DFT results

PBEsol on rescaled r2SCAN geometries gives an excess oxygen atom in a-Ti60Ni40 (mean over cells, most stable site half filled in equilibrium with ideal triplet O2 gas) (remark: not checked against measurements; a learned potential made the glass) a log₁₀(P_gas/1 bar) at T = 25 °C of -184.3, a log₁₀(P_gas/1 bar) at T = 100 °C of -145.4 and a log₁₀(P_gas/1 bar) at T = 400 °C of -76.4.
r²SCAN gives an excess oxygen atom in a-MoN (mean over cells, most stable site half filled in equilibrium with ideal triplet O2 gas) (remark: not checked against measurements; a most stable site has a host atom moved to another place, and a lower one may have been missed; a learned potential made the glass) a log₁₀(P_gas/1 bar) at T = 25 °C of -95.7 and a log₁₀(P_gas/1 bar) at T = 100 °C of -74.5.
RPBE on rescaled r2SCAN geometries gives an excess bromine atom in a-TiSi (mean over cells, most stable site half filled in equilibrium with ideal Br2 gas) (remark: not checked against measurements; a site's energy may be too low, if the glass itself settled; a most stable site has a host atom moved to another place, and a lower one may have been missed; a learned potential made the glass) a log₁₀(P_gas/1 bar) at T = 25 °C of 37.2, a log₁₀(P_gas/1 bar) at T = 100 °C of 31.7 and a log₁₀(P_gas/1 bar) at T = 400 °C of 21.7.
RPBE on rescaled r2SCAN geometries predicts that an excess sulfur atom in a-Ti37Al27C36 (mean over cells, most stable site half filled in equilibrium with ideal triplet S2 gas) (remark: not checked against measurements; a site's energy may be too low, if the glass itself settled; a cell of the glass isn't fully settled; a most stable site has a host atom moved to another place, and a lower one may have been missed; the glass itself settled at a site, which makes this unsure; a learned potential made the glass) has a log₁₀(P_gas/1 bar) at T = 25 °C of -46.9, a log₁₀(P_gas/1 bar) at T = 100 °C of -35.5 and a log₁₀(P_gas/1 bar) at T = 400 °C of -15.3.
PBEsol on rescaled r2SCAN geometries gives an excess argon atom in a-Ti35Al15N50 (mean over cells, most stable site half filled in equilibrium with ideal Ar gas) (remark: not checked against measurements; a site's energy may be too low, if the glass itself settled; a cell of the glass isn't fully settled; a most stable site has a host atom moved to another place, and a lower one may have been missed; the glass itself settled at a site, which makes this unsure; a learned potential made the glass) a log₁₀(P_gas/1 bar) at T = 25 °C of 41.1, a log₁₀(P_gas/1 bar) at T = 100 °C of 34.2 and a log₁₀(P_gas/1 bar) at T = 400 °C of 21.9.
RPBE on rescaled r2SCAN geometries predicts that an excess oxygen atom in a-Hf41Si11N48 (mean over cells, most stable site half filled in equilibrium with ideal triplet O2 gas) (remark: not checked against measurements; a most stable site has a host atom moved to another place, and a lower one may have been missed; a learned potential made the glass) has a log₁₀(P_gas/1 bar) at T = 25 °C of -143.2, a log₁₀(P_gas/1 bar) at T = 100 °C of -112.5 and a log₁₀(P_gas/1 bar) at T = 400 °C of -58.3.
RPBE on rescaled r2SCAN geometries gives an extra Br atom in amorphous WN (mean over cells, most stable site half filled in equilibrium with ideal Br2 gas) (remark: not checked against measurements; a site's energy may be too low, if the glass itself settled; a most stable site has a host atom moved to another place, and a lower one may have been missed; the glass itself settled at a site, which makes this unsure; a learned potential made the glass) a log₁₀(P_gas/1 bar) at T = 25 °C of 40.5, a log₁₀(P_gas/1 bar) at T = 100 °C of 34.3 and a log₁₀(P_gas/1 bar) at T = 400 °C of 23.1.